At the r2SCAN level, cubic CaYIr₄ intermetallic [F4̄3m, cubic] shows a shear elastic modulus of 77 GPa and a Young's modulus of 204 GPa. According to r2SCAN+rVV10, inverse trirutile Mn₂TeO₆ [P4₂/mnm, tetragonal] has a crystallographic density Dx of 5.75 g/cm³, an E_compound − E_competing phases of 41 meV/atom and a cohesive energy (E_coh) of 4.67 eV atom⁻¹. Experimentally, Mn2TeO6 (P42/mnm) has a density of 5.72 g/cm³ (trirutile, powder, X-ray density). At the HSE06 level, trigonal BaMgO₂ (barium magnesium oxide) [P3₁21, trigonal] shows a computed E_gap of 4.76 eV. At the r2SCAN+rVV10 level, the (0001) surface of Li2ZrN2 [P-3m1] shows an IP of 2.49 eV. At the r2SCAN level, cubic LiTiCoSi (lithium titanium cobalt silicide) [F4̄3m, cubic] shows a net magnetic moment μ of 0.00 μ_B/atom. According to RPBE, a (101̄7)-oriented surface of rhombohedral Pd₄Ag₃ intermetallic [R3̄m, rhombohedral] (remark: on (10−17), next to Pd) has a RPBE energy barrier for dissociative chemisorption of O₂(g) of 0.11 eV, a dissociation barrier of adsorbed O₂ (RPBE) of 0.51 eV and a transition-state energy ETS for dissociative adsorption of O₂ with the RPBE functional of 0.112 eV. At the r2SCAN+rVV10 level, monoclinic Ga₂AlAsTe₃ [Cc, monoclinic] shows a crystallographic density Dx of 5.19 g/cm³, an E_compound − E_competing phases of 15 meV/atom and a cohesive energy (E_coh) of 3.35 eV atom⁻¹. According to r2SCAN+rVV10, orthorhombic Rb₂S₃ (rubidium trisulfide) [Cmc2₁, orthorhombic] has a crystallographic density Dx of 3.01 g/cm³, an E_compound − E_competing phases of -43 meV/atom and a cohesive energy (E_coh) of 3.15 eV atom⁻¹. When it is measured, the density is 2.68 g/cm³.